α-cristobalite SiO2(101) slab with single (Q3) silanols at a coverage of 4.9 nm⁻², surface O atom (bonded to H and Si, and to Hf of the adsorbate; donating an H bond to O; level with the adsorbate-free surface's top heavy atom) beside intact adsorbed HfI4, coverage 0.61 × 10¹⁴ cm⁻²
functional: PBEsol ΔSCF on r²SCAN+rVV10 geometries
remark: its lab check passed, but had no case like this
E_B(O 1s) (adsorbate-free surface E_vac = 0, calibrated to one experimental line): 539.00 eV
O 1s core-level shift with respect to the substrate line: 1.06 eV